{"formula": "bare Ir(111)", "case": "surface Ir atom (bonded to 9 Ir, and to Mo of the adsorbate; 0.1 Å above the adsorbate-free surface's top heavy atom) beside intact adsorbed MoO2Cl2, coverage 0.98 per nm²", "xc": "r²SCAN on r²SCAN+rVV10 geometries", "remark": "partly dissociated, with a bond stretched by over 18%; at best metastable, as a reacted form is lower", "Bader charge of Ir (ground state) [e]": -0.28, "Bader charge of Ir (with the core hole, counting its charge) [e]": -0.42}